rev-vdW-DF2 run on clean α-Al2O3(0001) surface, ordered monolayer of the amine C18H39N (R-NH2 → RNH2*, R = octadecyl), surface density 5.11 molecules per nm², 1 in each cell (remark: this kind of calculation missed its lab check; such tilts were far too large) finished: off-normal tilt of the molecular chains = 30 °